Simulation summary

Within r2SCAN+rVV10, Si_2O≡Si dangling bond near the interface in Si(001)/SiO2/HfO2 (0.6 Å into the Si from interface 1, the upper (001) face of Si against SiO2, total charge 0, reaction: Si-Cl + H2O → Si-OH + HCl) (remark: one path at one site in one model; the bonds that change differ from those named; not checked against measurements) is found to have a forward barrier of 0.49 eV, a reverse barrier of 3.14 eV and a reaction energy (final less initial state) of -2.65 eV.

N migration by the vacancy mechanism in 4H-SiC (P63mc) (path: the lowest for long-range travel within one plane, on Si's site, paired with a vacancy of Si, charge -2) was studied in r2SCAN meta-GGA (remark: the supercell may bias an open shell's anisotropy; not checked against measurements), where its migration barrier at a hydrostatic volume change of -1.5% equals 6.022 eV, its migration barrier at a hydrostatic volume change of +1.5% equals 5.684 eV, its migration barrier at -2% biaxial strain in the (001) plane equals 5.788 eV, its migration barrier at +2% biaxial strain in the (001) plane equals 5.897 eV, its migration barrier at -1% strain under uniaxial stress along [100] in the most favourable orientation equals 5.788 eV and its migration barrier at +1% strain under uniaxial stress along [100] in the most favourable orientation equals 5.833 eV.

W(110)-supported Au4 cluster (lowest-energy 2D structure, lying flat) was studied in r2SCAN+rVV10, where its shortest Au-Au distance within the cluster equals 3.04 Å, its shortest distance to a surface W atom equals 2.69 Å, its net Bader charge on the cluster equals -2.02 e, its net Hirshfeld spin moment on the cluster equals 0.0 μB and its adhesion energy against the free cluster frozen in this shape (positive if bound) equals 13.11 eV.

loss of a C atom from CCHC(O)CHCC* to the Rh(211) surface, leaving CCHC(O)CHC* + C* was studied in harmonic transition-state theory on RPBE//rev-vdW-DF2, where its log10 of the forward rate constant in s⁻¹ (200 °C) equals 3.2, its log10 of the forward rate constant in s⁻¹ (300 °C) equals 4.9, its log10 of the forward rate constant in s⁻¹ (400 °C) equals 6.2 and its log10 of the backward rate constant in s⁻¹ (300 °C, per site at unit coverages) equals 0.9.

Within LAK on r2SCAN geometries, an O atom (bonded to 2 In and 1 Zn; 3.31 Å from the defect) at an O vacancy holding two H (charge +2; as one H on metal and a hydroxyl; the missing O was bonded to 3 In and 1 Zn; nearest metals In at 1.9 Å, In at 2.3 Å, Zn at 2.6 Å, In at 2.8 Å and In at 3.4 Å) in amorphous 10:1:1 indium-gallium-zinc oxide (remark: such values missed their lab check; a learned potential made the glass) is found to have a quadrupole coupling C_Q of ¹⁷O of 3.91 MHz.

Within r2SCAN+rVV10//rev-vdW-DF2, H elimination from adsorbed cyclo[CH2CH2CH2CHCH] to adsorbed cyclo[CH2CH2CHCHCH] plus adsorbed H on the Si-terminated Mo5Si3(110) surface (remark: not checked against measurements) is found to have a reaction energy (each species adsorbed separately) of 0.36 eV.

Within B3LYP-D4/C-PCM with 12 explicit outer waters, the dication [Fe(C6H5O3)(H2O)4]²⁺ in water (octahedral, sextet, ligand bound by 1 carbonyl O and 1 phenolic O; ligand, in any protonation state: maltolate) is found to have a mean bond length from Fe to the ligand's phenolic O of 1.984 Å, a mean bond length from Fe to the ligand's carbonyl O of 2.076 Å, a mean bond length from Fe to water of 2.056 Å, a number of hydrogen bonds donated to the outer waters of 8 and a number of hydrogen bonds accepted from the outer waters of 3.

An O atom (bonded to 4 Zn; 3.13 Å from the defect) at an O vacancy (charge +2; the missing O was bonded to 1 In, 1 Ga and 2 Zn; nearest metals Ga at 2.0 Å, Zn at 2.1 Å, Zn at 2.6 Å, In at 2.7 Å and Zn at 3.2 Å) in amorphous 1:1:4 indium-gallium-zinc oxide was studied in HSE06 on r2SCAN geometries (remark: such values missed their lab check; a learned potential made the glass; includes a lasting rearrangement of the glass), where its quadrupole coupling C_Q of ¹⁷O equals -2.41 MHz.

Within a collision-limit estimate on r2SCAN-D4//PBE0-D3(BJ) with Lindemann falloff, the gas-phase reaction SiHF3 → SiF3 + H (remark: not checked against measurements) is found to have a log10 of an upper bound on the rate constant in s⁻¹ (300 °C, in 100 Pa of N2) of -21.0.

Within RPBE//r2SCAN+rVV10, the reaction H(g) → H(surface) on initially bare amorphous InGaZnO4 surface at hydrogen coverage of 15.5 atoms nm⁻² (cell area 1.16 nm²) (remark: not checked against measurements; a rebuilt layer, which a real surface needn't reach; electrons probably enter the slab's conduction band, so it's sensitive to the cell and method; one patch of a glass that a learned potential made) is found to have a mean reaction energy (from zero up to this coverage) of -2.50 eV.

Within r2SCAN+rVV10, a freestanding (001)-oriented HfO2 thin film 2 cation layers thick, cut from the ferroelectric orthorhombic Pca2_1 phase (26 Å² surface cell, each face with 2 O replaced at 2 F per O, polar along [001], faces identified by polarization as cut) (remark: not checked against measurements; the film left that phase as it relaxed, and what it became depends on the search) is found to have a mean cation Bader charge in cation layer 1 (counted from the polarization's positive face) of 2.76 e and a mean cation Bader charge in cation layer 2 (counted from the polarization's positive face) of 2.76 e.

The Zn_Si–Cu_i complex in diamond cubic Si (charge +1, spin 1, about C3v symmetry, nucleus: Zn with 4 Si at 2.27 to 2.56 Å and 1 Cu at 2.34 Å, part of the defect, 2.55 Å from the atom with the most spin) was studied in HSE06 hybrid DFT (remark: the ground state is unsure; probably depends on the cell's size; rough, as it's sensitive to the k-mesh; the isotropic part lacks core polarization), where its principal ⁶⁷Zn hyperfine value (smallest in size) equals -4.68 MHz, its principal ⁶⁷Zn hyperfine value (middle in size) equals -4.68 MHz and its principal ⁶⁷Zn hyperfine value (largest in size) equals -15.6 MHz.